1. bare β-Si3N4 (0001) surface, surface N atom (bonded to H and 2 Si; 0.4 Å below the adsorbate-free surface's top heavy atom) beside reacted SiMe3(NMe2) (split into C4H11NSi (on N and Si), H (on N) and CH3 (on Si)), adsorbed at a surface density of 0.67 × 10¹⁴ per cm²: r2SCAN on r2SCAN+rVV10 geometries (remark: the surface is metastable, as it has a lower form; other products may be lower) net Bader charge of the nitrogen atom in the ground state -1.95 e, Bader charge on N in the core-hole state, including the charge of the hole -1.56 e
2. amorphous SiO2 surface bearing 4.1 OH per square nanometer, etch step (*O)2Si(OH)2 + HCOOH(g) → (*O)Si(OCHO)(OH)2 + *OH (HCOOH breaking the Si-O back bond; once the site has reacted with 1 H2O), reaction site: Si, initial bonds to O: 1.61, 1.63, 1.63 and 1.63 Å, bond broken: 1.63 Å, cell area: 1.45 nm²: r2SCAN+rVV10 (remark: one patch of a glass that a learned potential made; one site of one small amorphous model; the surface is metastable, as it has a lower form) highest occupied level of the slab relative to the vacuum level before reaction -8.05 eV, position of the slab's lowest empty level prior to reaction, with the vacuum level set to zero -1.75 eV, Δμ⊥ per cell (initial surface → TS, outward positive) 0.16 e Å
3. OH-terminated a-MoO3 (4.1 OH/nm²) as a model for molybdenum native oxide, tricarbonyl(2,3-dimethylbutadiene)ruthenium adsorbed, slab cell with a surface area of 1.46 nm²: transition-state theory on optB88-vdW//r2SCAN+rVV10 (remark: not checked against measurements; an electron probably moves on adsorption; one patch of a glass that a learned potential made) Arrhenius desorption activation energy of the intact molecule at 250 °C 1.03 eV, log10[k_des,mol (s⁻¹)] at 150 °C 6.3, log10[k_des,mol (s⁻¹)] at 250 °C 8.7, log10[k_des,mol (s⁻¹)] at 350 °C 10.2, log10[k_des,mol (s⁻¹)] at 450 °C 11.4
4. hydroxylated m-HfO2(001) [7.6 bridging OH nm⁻², 5.7 OH nm⁻² → F], A = 1.05 nm² per surface cell: r2SCAN+rVV10 change in vacuum level on surface modification, aligned to the potential in the slab interior 0.90 eV
5. gas-phase reaction Ag(OEt) → Ag + OEt: r2SCAN-D4//PBE0-D3(BJ) (remark: not checked against measurements) bond-breaking enthalpy at 298 K 170.2 kJ mol⁻¹
6. O vacancy near the interface of SiO2 on 4H-SiC, polar (0001)/(000-1) faces, 0.9 Å into the amorphous SiO2 from interface 1, the Si face (0001) of 4H-SiC against SiO2, site bonded to 2 Si: hybrid DFT (HSE06) (remark: one site in one model; one charge is only metastable; this method missed its lab check) position of the +1/0 charge transition level relative to the valence-band maximum of 4H-SiC -0.25 eV, depth of the +1/0 charge transition level below the conduction band edge of 4H-SiC 3.38 eV, +1/0 trap level above the valence band edge of amorphous SiO2 1.97 eV, separation between the amorphous SiO2 conduction-band edge and the +1/0 trap level, EC − Et 5.50 eV
7. tetragonal CaZn2Ge2 (space group I4/mmm), r2SCAN lattice parameters and atomic positions: LAK average carrier speed at the Fermi level 7.91 ×10⁵ m/s
8. amorphous oxide of Ga and Zn in the atomic ratio 1:5, O atom (bonded to 1 Ga and 2 Zn; 3.26 Å from the defect) at an O vacancy (charge 0; the missing O was bonded to 4 Zn; nearest metals Zn at 1.4 Å, Zn at 1.9 Å, Zn at 1.9 Å, Ga at 3.3 Å and Zn at 3.5 Å): HSE06 on r2SCAN geometries (remark: such values missed their lab check; a learned potential made the glass) ¹⁷O QCC (C_Q) 5.30 MHz
9. isolated germanium adatom on an unsupported 2H-MoS2 monolayer: hybrid DFT (HSE06) (remark: such sites, shapes and spins missed their lab check) overall spin moment when the charge is -1 1 μ_B, separation between the Ge atom and its closest neighbour, S, for q = -1 2.37 Å, height of the Ge atom above the outermost atomic plane (q = -1) 1.89 Å, q_Bader(Ge), charge state -1 0.46 e
10. the gas-phase dissociation AlMe(tBu) → AlMe + tBu: ωB97M-V//ωB97X-D3(BJ) (remark: not checked against measurements) bond dissociation energy at 0 K 1.20 eV
11. SiMe3(OEt) adsorbed on bare Ru(0001), coverage 0.99 per nm², intact: rev-vdW-DF2 (remark: the same calculation in r2SCAN+rVV10 missed its lab check; at best metastable, as a reacted form is lower in r2SCAN+rVV10) ΔE_ads (negative means binding) -0.85 eV
12. monoclinic InGaZnO4 (space group P2/m), zinc divacancy (Va_{Zn}–Va_{Zn}), ordered cation arrangement, most stable geometry at each charge q: hybrid DFT (HSE06) (remark: the supercell may bias an open shell's anisotropy; not checked against measurements) strain derivative of the defect formation energy, dE_f/dε, for biaxial tension in the (001) plane, q = -1, EF at the VBM -195 meV/%, dE_f/dε (uniaxial stress ∥ [100], tensile ε > 0, q = -1, EF = E_VBM) -65 meV/%
13. gas-phase addition MoO2(acac)2 + SiH4 → MoH(O)(SiH3O)(acac)2, acac: acetylacetonate: ωB97X-D3(BJ) ΔS‡ (298 K, 1 bar, singlet path, vs. separated reactants) -152.6 J/(mol K), ΔZPVE from the separated reactants to the singlet TS 8.7 kJ mol⁻¹
14. process HF + Si(OH)(SiH3)2(OSiH3) → SiF(OH)(SiH3)(OSiH3) + SiH4 in the aqueous phase, undissociated solutes at 1 mol L⁻¹ in pure water, no explicit solvent molecules: r2SCAN-D4/SMD//B3LYP-D4 (remark: checked against only a few measurements; the continuum hydrates HF too weakly) Gibbs free energy change for the reaction at 25 °C -159.2 kJ mol⁻¹
15. amorphous multicomponent oxide with In, Ga and Zn cations in a mole ratio of 2:1:1, O atom (bonded to 2 In, 1 Ga and 1 Zn at 1.87 to 2.26 Å), quenched structure 3, no defects: HSE06 on r2SCAN geometries (remark: such values missed their lab check; a learned potential made the glass) ¹⁷O QCC (C_Q) 2.29 MHz
16. near-interface regular oxygen atom, a-SiO2 on a-InGaZnO4, model no. 2, 3.4 Å into the amorphous InGaZnO4 from interface 2, total charge +1, reaction: O-H → H on another O, sought towards the channel's middle: hybrid DFT (HSE06) (remark: one path at one site in one model; an end point may not be fully relaxed; not checked against measurements) forward reaction barrier 0.51 eV
17. amorphous oxide of Ga and Zn in the atomic ratio 5:1, O atom (bonded to 3 Ga at 1.83 to 1.90 Å), quenched structure 1, no defects: r2SCAN with semicore states (remark: such values missed their lab check; a learned potential made the glass) ¹⁷O QCC (C_Q) 6.68 MHz
18. 4-atom Al nucleus on a W(110) substrate, most favorable adsorption geometry found, cluster unreacted with the surface: r2SCAN+rVV10 (remark: this method missed its lab check) per-atom dissociation energy of the supported cluster into isolated adatoms 0.33 eV, energy to remove one atom from the cluster as an isolated adatom 0.57 eV, energy per metal atom referenced to the bulk phase of the metal -0.87 eV, energy released per atom on forming the adsorbed cluster from free gas-phase atoms (positive if exothermic) 4.61 eV, dissociation energy into adsorbed 2-atom and 2-atom clusters 0.59 eV
19. Mg,O-codoped wurtzite GaN with 8.33% of the cation sites occupied by Mg and 8.33% of the anion sites by O, stress-free, Ga44Mg4N44O4 SQS supercell, one configuration: DFT (r2SCAN) (remark: not checked against measurements) electromechanical coupling coefficient k_t² 1.9 %
20. reaction of adsorbed MoCl5 with adsorbed B to give adsorbed MoCl4 and adsorbed BCl on Mo(110) pre-covered with 23.2 B atoms per nm², lateral cell area: 1.12 nm²: r2SCAN+rVV10//rev-vdW-DF2 (remark: the same calculation in rev-vdW-DF2 missed its lab check on clean surfaces' barriers; an adsorbed state may be short-lived; the barrier may be too low, as DFT didn't follow the whole path; DFT didn't follow the whole path) reverse reaction barrier with respect to separately adsorbed products 3.21 eV
21. an isolated pair of neutral Li and Au atoms, lowest electronic state found, relative to the separate atoms: scalar-relativistic LDA (remark: not checked against measurements) interatomic potential energy U(r) at r = 0.9 Å 48.98 eV, interatomic potential energy U(r) at r = 1 Å 30.30 eV, interatomic potential energy U(r) at r = 1.1 Å 18.54 eV, interatomic potential energy U(r) at r = 1.2 Å 11.00 eV, interatomic potential energy U(r) at r = 1.3 Å 6.081 eV, interatomic potential energy U(r) at r = 1.4 Å 2.804 eV
22. the aqueous cleavage of the In-O bond of In(OH)2(H2O)-OSi(OH)3 (a cluster model of a silicate of In) by HF, 3 further explicit waters, etchant at 1 mol/L, a path on which the metal first binds the new group: ωB97M-V/SMD//B3LYP-D4 (remark: this method missed its lab check; includes the metal's uptake of water; the metal may hold too few waters; forms with a further bridge, which can be much lower, were left out) Gibbs energy change ΔG for forming the prereaction complex from the separated reactants at 25 °C -39.6 kJ mol⁻¹, activation free energy from the separated reactants to the first transition state (In–F bond formation) at 25 °C -22.6 kJ mol⁻¹, Gibbs free energy at 25 °C of intermediate Int1 (after the metal binds a new ligand other than water, before bond cleavage) referenced to the infinitely separated reactants -55.9 kJ mol⁻¹, free energy of the second transition state (2 hydrogen transfers) with respect to the isolated reactants at 25 °C -25.0 kJ mol⁻¹, ΔG(separated reactants → Int2) at 25 °C, with the bond still intact and a new ligand other than water on the metal -36.5 kJ mol⁻¹, Gibbs free energy of TS3 (In-O bond cleavage) relative to the separated reactants at 25 °C -18.8 kJ mol⁻¹
23. gaseous ReH3, name: rhenium trihydride: PBE0-D3(BJ)//ωB97X-D3(BJ) (remark: not checked against measurements; a ground state's spin is unsure) vertical ionisation energy (VIE) 8.93 eV, IP_ad 7.72 eV, EA_vert 1.27 eV
24. Al2O3/GaN(0001) interface with a nearby oxygen vacancy, 1.1 Å into the amorphous Al2O3 from interface 1, the Ga face, (0001), of GaN against Al2O3, total charge +1, reaction: H in the O vacancy → the vacancy + H on a nearby anion: HISS + transition-state theory with a kT/h prefactor (remark: one path at one site in one model; not checked against measurements) log10 of the zero-point-energy-corrected forward reaction frequency in Hz (s⁻¹) at 125 °C -13.9, log10 of the zero-point-energy-corrected forward reaction frequency in Hz (s⁻¹) at 400 °C -2.7, log10 k_−1 (k_−1 in s⁻¹, reverse step, ZPE-corrected) at 125 °C 5.7, log10 k_−1 (k_−1 in s⁻¹, reverse step, ZPE-corrected) at 400 °C 8.9